Calculated properties

According to HISS, H at an interstitial site near the interface between (11̄00)-oriented 4H-SiC and its SiO₂ overlayer (in a-SiO₂, 1.8 Å from interface 2, nearest neighbours 1 O (q = +1) and 1 O (q = -1), EF at the top of the 4H-SiC valence band, vs. H₂ molecules) (remark: one site in one model; involves a charge that breaks a bond of the interface's own; the H stays a proton, with its electrons on the stack's own atoms; not checked against measurements) has a formation energy (charge 0) of -0.16 eV and a formation energy (charge -1) of 1.82 eV. According to transition-state theory on PBEsol, a lone Sb adatom at a square-microfaceted A step on Hf(0001) (remark: the same calculation in r2SCAN+rVV10 missed its lab check on barriers; the prefactor is assumed, and may be tenfold off) has a rate per path of descending the step by exchange (25 °C) of 1.2e+08 s⁻¹, a rate per path of descending the step by exchange (100 °C) of 7.9e+08 s⁻¹, a rate per path of descending the step by exchange (250 °C) of 6.6e+09 s⁻¹ and a rate per path of descending the step by exchange (400 °C) of 2.1e+10 s⁻¹.